[PBEsol+DMFT] RuRhCo2Al4 [I4/mmm]: maximum dynamically screened moment of a d shell in the paramagnetic state = 0.138 μB, largest instantaneous d-shell magnetic moment = 1.344 μB, quasi-particle mass in units of the bare band mass = 1.292
[PBEsol+DMFT] BaMn2PBi [I4mm] (remark: not the ground state): maximum dynamically screened moment of a d shell in the paramagnetic state = 2.457 μB, largest instantaneous d-shell magnetic moment = 2.934 μB